We ran r2SCAN+SOC on the (10-11) surface of Mo2Al (space group P-3m1) (4.4 Å film) and found that its WF is 3.85 eV.